single gas-phase pair of neutral Cd atoms, head-on impact, CM-frame energies, lowest electronic state obtained by scalar-relativistic ωB97M-V (remark: not checked against measurements) -> classical turning point at 1 eV 2.419 Å, classical turning point at 3 eV 2.123 Å, classical turning point at 10 eV 1.806 Å, classical turning point at 30 eV 1.530 Å, classical turning point at 100 eV 1.238 Å, classical turning point at 300 eV 0.971 Å
amorphous mixed oxide of indium, gallium and zinc in the atomic proportions 2:1:3, O atom (bonded to 2 In, 1 Ga and 1 Zn; to 1 In, 1 Ga and 2 Zn without the defect; 3.37 Å from the defect) at an O vacancy (charge +2; the missing O was bonded to 1 In, 1 Ga and 2 Zn; nearest metals Zn at 1.8 Å, In at 2.1 Å, Zn at 2.5 Å, Ga at 2.7 Å and Zn at 3.1 Å) by DFT (r2SCAN) (remark: not checked against measurements; a learned potential made the glass; includes a lasting rearrangement of the glass; without the cell's charged background, about 0.2 eV higher per unit of positive charge; with the core hole its sign may differ) -> ΔEB(O 1s, initial state) with respect to the pristine-film O average 0.11 eV, initial-state O 1s core-level binding energy shift relative to the same atom in the defect-free structure -0.37 eV
gaseous CCl3O, name: trichloromethoxy radical by ωB97M-V//ωB97X-D3(BJ) -> E_cation(relaxed, weakly bound fragments) − E_cation(neutral geometry) -3.28 eV, anion relaxation energy (E_relaxed − E_neutral geometry) -1.07 eV
gaseous RhCp(C2H4)(CO), name: carbonyl(cyclopentadienyl)(ethylene)rhodium by PBE0-D3(BJ)//ωB97X-D3(BJ) (remark: not checked against measurements) -> VIE 7.46 eV, adiabatic ionization energy 7.09 eV, adiabatic electron affinity EA_ad 0.18 eV, anion vertical detachment energy 0.89 eV
B2 RuAl (space group Pm-3m), P on Al's site by DFT (r2SCAN) (remark: not checked against measurements) -> elastic dipole P, with Pij = P δij (positive for expansion of the host) -4.2 eV
Ru(0001) (clean surface), reaction CHO2* + H2 → HCOOH + H* at a full inhibitor layer of HCOOH (bound by HCOOH → CHO2* + ½ H2; 7.6 per nm²), slab cell with a surface area of 1.57 nm² by rev-vdW-DF2//r2SCAN+rVV10 (remark: r2SCAN+rVV10 missed its lab check on layers' densities and losses) -> activation barrier relative to the adsorbed state 0.88 eV, transition-state energy referenced to the reactants at infinite separation 0.62 eV, final-state energy with products adsorbed, relative to reactants at infinite separation 0.55 eV, reaction energy including product desorption, relative to the separated reactants 0.87 eV, ΔE_des (gaseous product) 0.33 eV
amorphous mixed oxide of indium, gallium and zinc in the atomic proportions 5:1:3, Ga atom (bonded to 4 O; 3.57 Å from the defect) at an O vacancy holding one H (charge -1; as H on metal; the missing O was bonded to 2 In, 1 Ga and 1 Zn; nearest metals In at 1.8 Å, In at 1.9 Å, In at 2.7 Å, In at 3.3 Å and Ga at 3.6 Å) by HSE06 on r2SCAN geometries (remark: such values missed their lab check; a learned potential made the glass; it may ionize in a larger cell; metals trap two of the electrons, and in HSE06 such forms are almost never as stable as charge +1) -> ⁷¹Ga quadrupolar coupling constant C_Q 14.4 MHz
β-Si3N4(0001) with 6.0 NH2 and 6.0 NH per nm², band of the rock of CH3 bonded to N (mixed with the Hf-N stretch of N bonded to two C and Hf; the 4th highest in wavenumber of 4 such; one mode per cell) at the reacting site after the step N-H* + HfCp(NMe2)3 → N-Hf(C5H5)(NMe2)2* + HNMe2, 1.5 nm² cell by rev-vdW-DF2 (remark: such values missed their lab check in r2SCAN+rVV10; the product may have lower forms; less sure, as it couples to atoms that were held) -> harm. freq. 527 cm^-1